First-principles data

* reaction tmm* → CH2C(CH)CH2* + H* on Al-terminated θ-CuAl2(001), tmm: trimethylenemethane: harmonic transition-state theory on rev-vdW-DF2 (remark: this method missed its lab check on barriers; the surface itself rearranges) log10 k<sub>fwd</sub> (s⁻¹) at 200 °C -5.1, log10 k<sub>fwd</sub> (s⁻¹) at 300 °C -1.9, log10 k<sub>fwd</sub> (s⁻¹) at 400 °C 0.4, log10 of the reverse rate constant in s⁻¹ at 300 °C, per site at unit coverages 3.5
* the reaction C2H4* + O* → CH2CH* + OH* on Co(0001): harmonic transition-state theory on rev-vdW-DF2 (remark: this method missed its lab check on barriers) log10 of the forward rate constant in site⁻¹ s⁻¹ at 200 °C and unit coverages 2.0, log10 of the forward rate constant in site⁻¹ s⁻¹ at 300 °C and unit coverages 3.9, log10 of the forward rate constant in site⁻¹ s⁻¹ at 400 °C and unit coverages 5.2, log10 of the reverse rate constant in s⁻¹ at 300 °C, per site at unit coverages 6.4
* the reaction SiCl3N(C(CH3)(NCH(CH3)2))(CH(CH3)2)* → SiCl2N(C(CH3)(NCH(CH3)2))(CH(CH3)2)* + Cl* on Si-terminated CoSi2(111): harmonic transition-state theory on rev-vdW-DF2 (remark: this method missed its lab check on barriers; a lower, chelated state may have been missed) log10 k<sub>fwd</sub> (s⁻¹) at 200 °C 0.7, log10 k<sub>fwd</sub> (s⁻¹) at 300 °C 2.7, log10 k<sub>fwd</sub> (s⁻¹) at 400 °C 4.2
* *Ir(CH<sub>2</sub>CHCH<sub>2</sub>) → *Ir(CH<sub>2</sub>CHCH) + *H over Ir(111): harmonic transition-state theory on r2SCAN+rVV10//rev-vdW-DF2 (remark: the same calculation in rev-vdW-DF2 missed its lab check on barriers) log10 k<sub>fwd</sub> (s⁻¹) at 200 °C 4.5, log10 k<sub>fwd</sub> (s⁻¹) at 300 °C 5.8, log10 k<sub>fwd</sub> (s⁻¹) at 400 °C 6.8, log10 of the reverse rate constant in s⁻¹ at 300 °C, per site at unit coverages 7.3
* splitting of adsorbed CH<sub>2</sub> into adsorbed CH and one hydrogen adatom on the silicon-terminated (210) face of TiSi (axis lengths b < c < a): harmonic transition-state theory on r2SCAN+rVV10//rev-vdW-DF2 (remark: the same calculation in rev-vdW-DF2 missed its lab check on barriers) log10 k<sub>fwd</sub> (s⁻¹) at 200 °C 3.4, log10 k<sub>fwd</sub> (s⁻¹) at 300 °C 5.1, log10 k<sub>fwd</sub> (s⁻¹) at 400 °C 6.4, log10 of the reverse rate constant in s⁻¹ at 300 °C, per site at unit coverages 6.9
* *CH<sub>2</sub>C(O)CHCHCH → *CH<sub>2</sub>C(O)CHCCH + *H over Mo(110): harmonic transition-state theory on optB88-vdW//rev-vdW-DF2 (remark: the same calculation in rev-vdW-DF2 missed its lab check on barriers) log10 k<sub>fwd</sub> (s⁻¹) at 200 °C 7.6, log10 k<sub>fwd</sub> (s⁻¹) at 300 °C 8.6, log10 k<sub>fwd</sub> (s⁻¹) at 400 °C 9.3, log10 of the reverse rate constant in s⁻¹ at 300 °C, per site at unit coverages 3.9
* oxygen atom transfer from the adsorbed CH(O)CHCHCHCH ring to the Ru(10-15) surface to leave adsorbed Cp: harmonic transition-state theory on rev-vdW-DF2 (remark: this method missed its lab check on barriers) log10 k<sub>fwd</sub> (s⁻¹) at 200 °C 11.2, log10 k<sub>fwd</sub> (s⁻¹) at 300 °C 11.5, log10 k<sub>fwd</sub> (s⁻¹) at 400 °C 11.7, log10 of the reverse rate constant in s⁻¹ at 300 °C, per site at unit coverages -2.3
* the reaction Mo(HN(CH3)2)(N(CH3)2)2N* → Mo(N(CH3)2)2N* + HN(CH3)2* on Mo/N-terminated β-Mo2N(001): harmonic transition-state theory on rev-vdW-DF2 (remark: this method missed its lab check on barriers; only an estimate, as no saddle converged) log10 k<sub>fwd</sub> (s⁻¹) at 200 °C 0.6, log10 k<sub>fwd</sub> (s⁻¹) at 300 °C 3.0, log10 k<sub>fwd</sub> (s⁻¹) at 400 °C 4.8, log10 of the reverse rate constant in s⁻¹ at 300 °C, per site at unit coverages -1.1
* bond-breaking step that turns adsorbed NH<sub>3</sub> into adsorbed NH<sub>2</sub> plus hydrogen adatom on Al/Co-terminated CoAl(110): harmonic transition-state theory on rev-vdW-DF2 (remark: this method missed its lab check on barriers) log10 k<sub>fwd</sub> (s⁻¹) at 200 °C 4.1, log10 k<sub>fwd</sub> (s⁻¹) at 300 °C 5.5, log10 k<sub>fwd</sub> (s⁻¹) at 400 °C 6.6, log10 of the reverse rate constant in s⁻¹ at 300 °C, per site at unit coverages 1.3, log10 γ at 300 °C, γ = reaction probability per gas-surface collision -2.5
* the reaction CH2OH* → HCHO* + H* on Al/Rh-terminated RhAl(110): harmonic transition-state theory on rev-vdW-DF2 (remark: this method missed its lab check on barriers) log10 k<sub>fwd</sub> (s⁻¹) at 200 °C 9.4, log10 k<sub>fwd</sub> (s⁻¹) at 300 °C 9.9, log10 k<sub>fwd</sub> (s⁻¹) at 400 °C 10.4, log10 of the reverse rate constant in s⁻¹ at 300 °C, per site at unit coverages 5.8
* surface reaction cyclo[CH(SiI)CHCHCHCH](ads) → cyclo[CH(Si)CHCHCHCH](ads) + I(ads) on ScSi(010) with Sc/Si termination (cell with c < a < b): harmonic transition-state theory on r2SCAN+rVV10//rev-vdW-DF2 (remark: the same calculation in rev-vdW-DF2 missed its lab check on barriers; the path may rise further; a lower path, on which other bonds change too, may exist; the barrier may be far too high, as the path may not begin at the reactant's lowest pose; only an estimate, as no saddle converged) log10 k<sub>fwd</sub> (s⁻¹) at 200 °C 2.6, log10 k<sub>fwd</sub> (s⁻¹) at 300 °C 4.2, log10 k<sub>fwd</sub> (s⁻¹) at 400 °C 5.3
* the reaction RuO* → Ru* + O* on Ru/Si-terminated CsCl-type RuSi(110): harmonic transition-state theory on optB88-vdW//rev-vdW-DF2 (remark: the same calculation in rev-vdW-DF2 missed its lab check on barriers) log10 k<sub>fwd</sub> (s⁻¹) at 200 °C 6.2, log10 k<sub>fwd</sub> (s⁻¹) at 300 °C 7.3, log10 k<sub>fwd</sub> (s⁻¹) at 400 °C 8.0, log10 of the reverse rate constant in s⁻¹ at 300 °C, per site at unit coverages 5.3
* reaction Ti(CH3CH(CH3)O)(CH3C(CH3)O)* → Ti(CH3CH(CH3)O)* + CH3C(CH3)O* on Si-terminated C49-TiSi2(021) (axes a < c < b): harmonic transition-state theory on rev-vdW-DF2 (remark: this method missed its lab check on barriers; the surface itself rearranges) log10 k<sub>fwd</sub> (s⁻¹) at 200 °C 1.8, log10 k<sub>fwd</sub> (s⁻¹) at 300 °C 3.7, log10 k<sub>fwd</sub> (s⁻¹) at 400 °C 5.1, log10 of the reverse rate constant in s⁻¹ at 300 °C, per site at unit coverages 8.7
* reaction of adsorbed Al(C<sub>2</sub>H<sub>5</sub>) with adsorbed H to give adsorbed Al and adsorbed C<sub>2</sub>H<sub>6</sub> on the Al/Sc-terminated (111) surface of Al<sub>3</sub>Sc: harmonic transition-state theory on RPBE//rev-vdW-DF2 log10 of the forward rate constant in site⁻¹ s⁻¹ at 200 °C and unit coverages -8.0, log10 of the forward rate constant in site⁻¹ s⁻¹ at 300 °C and unit coverages -4.3, log10 of the forward rate constant in site⁻¹ s⁻¹ at 400 °C and unit coverages -1.7, log10 of the reverse rate constant in s⁻¹ at 300 °C, per site at unit coverages -3.1
* reaction NbH2Cp2* → NbH2(Cp)* + (Cp)* on Si-terminated NbSi2(10-12): harmonic transition-state theory on optB88-vdW//rev-vdW-DF2 (remark: the same calculation in rev-vdW-DF2 missed its lab check on barriers; a much lower path may exist; the saddle is mainly another motion than the bond's breaking) log10 k<sub>fwd</sub> (s⁻¹) at 200 °C -6.6, log10 k<sub>fwd</sub> (s⁻¹) at 300 °C -3.2, log10 k<sub>fwd</sub> (s⁻¹) at 400 °C -0.8
* transfer of NO from adsorbed Co(NO) to the Co/Si-terminated CoSi(100) surface, leaving Co*: harmonic transition-state theory on RPBE//rev-vdW-DF2 (remark: an earlier saddle may be higher) log10 k<sub>fwd</sub> (s⁻¹) at 200 °C 5.8, log10 k<sub>fwd</sub> (s⁻¹) at 300 °C 7.0, log10 k<sub>fwd</sub> (s⁻¹) at 400 °C 7.9, log10 of the reverse rate constant in s⁻¹ at 300 °C, per site at unit coverages 9.4